[r2SCAN+rVV10] ordered SnSe0.5S0.5 [Pmn21]: calculated direct gap Eg^dir = 1.20 eV
[r2SCAN] Li7Cu2Cl11 [P-1]: density = 2.41 g/cm^3, energy relative to competing phases = 41 meV atom⁻¹, energy of cohesion = 3.29 eV/atom
[r2SCAN+U] LaAc3Fe4O12 [Pmc21]: ΔEf = -2.85 eV/atom
[r2SCAN] Co3Si2O5(OH)4 [P31m]: V/N = 10.0 Å3/atom
[r2SCAN] Sc5FeSb3 [P63/mcm]: ΔEf = -0.74 eV/atom
[HSEsol] MgCd2TeO6 [R3]: total magnetic moment per atom = 0.00 μB/atom
[r2SCANh] α-sodium aluminate [R-3m]: calculated energy band gap = 6.87 eV
[PBE] filled skutterudite LaOs4P12 [Im-3]: ΔEf = -0.64 eV/atom
[r2SCAN+U] FeO2 [I41/amd]: largest local moment = 3.27 μB, magnetic polarization J = 0.00 T, ferromagnetic stabilization energy relative to the lowest competing magnetic order = -172.3 meV per magnetic atom
[r2SCAN+rVV10] Sc2SnF8 [Immm]: modulus of rigidity = 29 GPa, Young modulus = 73 GPa
[HSE06] KAl(SO4)2 [P-3]: ΔEf = -1.98 eV/atom
[HSE06] NdSBr [P21/c] (remark: 4f levels left out): calculated direct gap Eg^dir = 3.55 eV